* methylated amorphous SiO2 (a model of SiOCH), with 2.8 Si-CH3 and 1.4 OH per nm², reaction O-H* + RuCpEt(CO)2 → O-Ru(C5H5)(CO)2* + C2H6 (RuCpEt(CO)2 = dicarbonyl(cyclopentadienyl)(ethyl)ruthenium) at a full inhibitor layer of (dimethylamino)trimethylsilane (bound by SiMe3(NMe2) + H* → SiC3H9* + C2H7N; 0.7 per nm²), 1.45 nm² cell: optB88-vdW//r²SCAN+rVV10 (remark: not checked against measurements; a higher saddle may lie on the way; an unconfirmed saddle; one patch of a glass that a learned potential made; the slab may have a lower form) ETS − E(separated reactants) 1.93 eV, surface reaction barrier starting from the adsorbed state 2.77 eV, change in transition-state energy on inhibition, inhibited minus uninhibited, most favourable site on each surface 1.35 eV